Simulation summary

When BeMn(OH)4 [P21] is calculated with PBE, the magnetic moment per atom is 0.00 μB per atom.

We ran r2SCAN+U on manganese iron oxide (MnFeO₄) [Pmn2₁, No. 31] and found that its magnetic moment per atom is 0.00 μB per atom.

When the Ti-Tc-Fe compound Ti₂TcFe [Fm-3m, No. 225] is calculated with r²SCAN, the magnetic moment per atom is 0.12 μB per atom.

We ran r2SCAN+U on sodium nickel oxide (NaNi₃O₆) [Cm, No. 8] and found that its magnetic moment per atom is 0.10 μB per atom.

We ran r²SCAN on potassium hafnium oxide (K₂HfO₃) [P6₃/mcm, No. 193] and found that its magnetic moment per atom is 0.00 μB per atom.

When rubidium cobalt oxide (Rb₂CoO₃) [C2/m, No. 12] is calculated with r²SCAN, the magnetic moment per atom is 0.00 μB per atom.

We ran r²SCAN on sodium thallium vanadium oxide (Na₂TlVO₄) [I-42m, No. 121] and found that its magnetic moment per atom is 0.00 μB per atom.

When RbIn2Cl2F5 [I4/mmm] is calculated with r2SCAN+rVV10, the magnetic moment per atom is 0.00 μB per atom.

We ran r²SCAN on cesium cadmium sulfide (Cs₂Cd₅S₆) [Pm, No. 6] and found that its magnetic moment per atom is 0.00 μB per atom.

When Na3OsO4(OH)2 [P21/m] is calculated with r²SCAN, the magnetic moment per atom is 0.00 μB per atom.

When barium manganese arsenide [I4/mmm, No. 139] is calculated with r2SCAN+rVV10, the magnetic moment per atom is 0.00 μB per atom.

When Mg2NiH4 [P213] is calculated with r2SCAN+rVV10, the magnetic moment per atom is 0.00 μB per atom.

We ran r2SCAN+rVV10 on indium triiodide [R-3, No. 148] and found that its magnetic moment per atom is 0.00 μB per atom.

When anatase hafnium(IV) oxide is calculated with r2SCANh, the magnetic moment per atom is 0.00 μB per atom.

We ran r2SCAN+U on SrCrP2O7 [P21/c] (remark: the magnetic order is undecided) and found that its magnetic moment per atom is 0.00 μB per atom.

We ran r²SCAN on IrZnGa2 [P42/mnm] and found that its magnetic moment per atom is 0.00 μB per atom.

When Ca₃MnSbF₅ [P4/nmm, No. 129] is calculated with r2SCAN+U, the magnetic moment per atom is 0.00 μB per atom.

When lithium zirconium vanadium oxide (Li₂ZrV₂O₅) [P-1, No. 2] is calculated with r²SCAN, the magnetic moment per atom is 0.00 μB per atom.

We ran r2SCAN+U on potassium sodium vanadium bromide (K₃NaVBr₆) [R-3m, No. 166] and found that its magnetic moment per atom is 0.00 μB per atom.

We ran r²SCAN on silver platinum fluoride (AgPtF₆) [P-1, No. 2] and found that its magnetic moment per atom is 0.12 μB per atom.

When the Li-Y-Sn compound LiYSn [P-62m, No. 189] is calculated with r²SCAN, the magnetic moment per atom is 0.00 μB per atom.

We ran r2SCAN+D4 on GaSbO₃ [R-3, No. 148] and found that its magnetic moment per atom is 0.00 μB per atom.

When potassium magnesium tin selenide (K₂MgSnSe₄) [I-42m, No. 121] is calculated with PBE, the magnetic moment per atom is 0.00 μB per atom.

We ran r²SCAN on calcium ruthenium silicide (CaRuSi) [P4/nmm, No. 129] and found that its magnetic moment per atom is 0.00 μB per atom.

We ran PBE on EuZnSiS4 [Ama2] and found that its magnetic moment per atom is 1.00 μB per atom.

We ran r2SCAN+rVV10 on LaCuSe2 [P21/c] and found that its magnetic moment per atom is 0.00 μB per atom.

When lithium magnesium germanide (LiMgGe) [P-62m, No. 189] is calculated with PBE, the magnetic moment per atom is 0.00 μB per atom.

When LiY2B6 [P6/mmm] is calculated with r²SCAN, the magnetic moment per atom is 0.00 μB per atom.

We ran PBE on lanthanum osmium aluminum silicide (LaOsAl₄Si₂) [P4/mmm, No. 123] and found that its magnetic moment per atom is 0.00 μB per atom.

We ran r2SCAN+rVV10 on TlAu3Se2 [P21/m] and found that its magnetic moment per atom is 0.00 μB per atom.

We ran PBE on the Yb-Ni-Pb compound Yb₂NiPb [Amm2, No. 38] and found that its magnetic moment per atom is 0.00 μB per atom.

We ran PBEsol on the Na-Y-Cu-Sn compound NaY₂CuSn₂ [P3m1, No. 156] and found that its magnetic moment per atom is 0.00 μB per atom.